A Ga atom (bonded to 5 O at 1.83 to 2.05 Å) in InGaZnO₄ (amorphous, quench rate = 270 K/ps) (defect-free, quenched sample 8) was studied in r2SCAN (remark: such values missed their lab check; a learned potential made the glass), where its C_Q(⁷¹Ga) equals -17.1 MHz and its ηQ equals 0.48.

A C atom (in CHF; bonded to H and F, and to 2 Ru of the surface) of reacted CF (turned into CHF (with H from the slab, on Ru)) on Ru(0001) with one fcc-bound H atom per top-layer Ru atom (coverage 0.99 per nm²) was studied in r²SCAN+rVV10 (remark: other products may be lower), where its d_C-H equals 1.09 Å, its d_C-F equals 1.40 Å, its length of the C-Ru bond to the substrate equals 2.06 Å and its vertical distance above the highest heavy atom of the adsorbate-free surface equals 1.7 Å.

The reaction GeH3SiH3(g) + H* → GeH3* + SiH4(g) (exchange with a surface group; the molecule's Ge atom gives one of its own H atoms to the leaving group, and takes the surface's) at a surface Ge atom next to Ge on (2×1) phase of H-capped Si(001) (2.36 nm² cell) was studied in transition-state theory on r²SCAN+rVV10 (remark: not checked against measurements), where its log_10 r for barrier crossing from the gas phase (r in s⁻¹ per unoccupied site, p = 1 Torr, T = 400 °C) equals -6.7, its log_10 r for barrier crossing from the gas phase (r in s⁻¹ per unoccupied site, p = 1 Torr, T = 600 °C) equals -4.5, its log_10 r for barrier crossing from the gas phase (r in s⁻¹ per unoccupied site, p = 1 Torr, T = 800 °C) equals -3.0, its log_10 r for barrier crossing from the gas phase (r in s⁻¹ per unoccupied site, p = 1 Torr, T = 1000 °C) equals -2.0, its log10 of the rate constant (s⁻¹) for reaction from the adsorbed state at 400 °C equals 2.2 and its log10 of the rate constant (s⁻¹) for reaction from the adsorbed state at 600 °C equals 4.8.

the reaction cyclo[CH(SiH3)CHCHCHCH]* → cyclo[CH(SiH2)CHCHCHCH]* + H* on Si-terminated C49-TiSi2(021) (axes a < c < b) was studied in rev-vdW-DF2, where its breaking Si-H bond distance at the TS equals 2.22 Å, its imaginary frequency of the transition state (magnitude, rigid slab) equals 210 cm⁻¹, its Bader charge on the adsorbate in the transition state (net) equals -1.75 e and its ZPE correction to the forward barrier equals -0.02 eV.

Within PBEsol ΔSCF on r²SCAN+rVV10 geometries, a surface O atom (bonded to 4 Mg, and to Si of the adsorbate; 0.5 Å above the adsorbate-free surface's top heavy atom) beside intact adsorbed SiCl4 on bare MgO(100) (coverage 0.71 per nm²) (remark: its lab check passed, but had no case like this; a bond of the surface opens) is found to have an EB(O 1s) (adsorbate-free surface E_vac = 0, calibrated to one experimental line) of 536.10 eV and a binding energy offset of the oxygen 1s photoemission peak from the substrate's own peak of 2.06 eV.

Within PBE0-D3(BJ)//ωB97X-D3(BJ), the gas-phase dissociative electron attachment e⁻ + GeCl2I → GeClI⁻ + Cl (remark: not checked against measurements) is found to have a thermochemical threshold at 0 K of 0.47 eV.

A surface Cu atom (bonded to 9 Cu, and to Br of the adsorbate; level with the adsorbate-free surface's top heavy atom; one of 4 alike) beside intact adsorbed HfBr4 on adsorbate-free Cu(111) (coverage 1.14 per nm²) was studied in PBEsol ΔSCF on r²SCAN+rVV10 geometries (remark: its lab check passed, but had no case like this), where its Cu 2p3/2 core-level binding energy (CLBE, Fermi-level reference, aligned to one measured peak) equals 932.62 eV and its binding energy offset of the copper 2p3/2 photoemission peak from the substrate's own peak equals -0.19 eV.

Ni3B (Pnma) (r2SCAN structure, axes c < a < b) was studied in LAK + Boltzmann transport with a constant mean free path (remark: the same calculation in r2SCAN missed its lab check), where its 1/(e·abs(mean RH)) at 295 K equals 8.83 ×10²² cm⁻³ and its μH(295 K) per nm of mean free path equals 0.667 cm² V⁻¹ s⁻¹.

Within HSE06, a Re dopant on a C site in 4H-CSi (on the 2a site with 4 Si neighbours at a mean 1.89 Å) is found to have a nearest-neighbour distance dNN of Re (neighbour: C), charge +3 of 2.22 Å, an off-center displacement of Re (charge state +3) of 0.98 Å, a nearest-neighbour distance dNN of Re (neighbour: Si), charge +2 of 2.23 Å, an off-center displacement of Re (charge state +2) of 0.97 Å, a nearest-neighbour distance dNN of Re (neighbour: Si), charge +1 of 2.21 Å and an off-center displacement of Re (charge state +1) of 0.98 Å.

Within a collision-limit estimate on CCSD(T)//PBE0-D3(BJ), the gas-phase reaction [In(SiH3)3]2 → 2 In(SiH3)3 (remark: not checked against measurements; at the collision or kT/h limit) is found to have an upper-bound log10 k(p→∞) at 400 °C, with k in s⁻¹ of 13.1.

Within r²SCAN+rVV10, a Cl atom (bonded to Ge of the surface) of reacted HCl (split into Cl (on Ge) and H (on Ge)) on bare Ge(100), with buckled dimers (p(2×2)) (coverage 0.78 per nm²) (remark: other products may be lower) is found to have a length of the Cl-Ge bond to the substrate of 2.19 Å and a vertical distance above the highest heavy atom of the adsorbate-free surface of 1.6 Å.

rutile TiO2 with 1 Hf for Ti in 8 formula units ((110) film clamped to the lattice of IrO2, space group Imm2) was studied in r²SCAN+rVV10 (remark: not checked against measurements; functionals give different space groups; for one orientation of the dopants), where its average bond length at the Ti sites equals 1.951 Å, its length of the shortest bond to any titanium atom equals 1.866 Å, its effective CN of Ti atoms equals 5.5, its max. Ti displacement from ideal site equals 0.20 Å, its average bond length at the Hf sites equals 2.056 Å and its length of the shortest bond to any hafnium atom equals 1.999 Å.

gaseous Ge(SiH3)2⁻ (doublet, anion of: bis(silyl)germanium) was studied in ωB97X-D3(BJ), where its Ge–Si distance (center to ligand) equals 2.392 Å and its Si–Ge–Si interatomic angle equals 87 degrees.

Within HSE06 on r²SCAN+rVV10 geometries, Mn-doped polar orthorhombic Hf₀.₅Zr₀.₅O₂ (Pca2₁) with Mn on 6.25% of cation sites and charge-compensating vacancies on 3.12% of O sites (stress-free, one quasi-random Hf15Zr15Mn2O62 cell, uniform polarization reversal through the tetragonal structure) is found to have a theoretical band gap (at the transition state) of 3.84 eV.

Within r²SCAN ΔSCF, the nearest metal to an H on metal at an O vacancy holding one H (charge -1; with two electrons trapped on metals) in amorphous In-Ga oxide (In:Ga = 3:1) (remark: not checked against measurements; a learned potential made the glass; without the cell's charged background, about 0.2 eV higher per unit of positive charge; most sites may ionize in a larger cell; some sites include a lasting rearrangement of the glass; most sites are probably less stable than at charge +1) is found to have a Ga 2p BE shift vs. the defect-free film's Ga mean (average of 5 Ga sites) of -0.03 eV, a minimum Ga 2p core-level binding-energy shift over 5 Ga sites (relative to the Ga mean in the defect-free film) of -0.23 eV and a Ga 2p core-level shift (CLS) from the mean Ga 2p BE of the defect-free film, maximum across the 5 sites that are Ga of 0.16 eV.

Within ωB97M-V//ωB97X-D3(BJ), the gas-phase dissociative electron attachment e⁻ + CH2tBu → CH3C(CH)(CH3)2 + H⁻ (parent molecule: neopentyl radical) (remark: not checked against measurements; a ground state's spin is unsure) is found to have a thermochemical threshold at 0 K of 3.86 eV.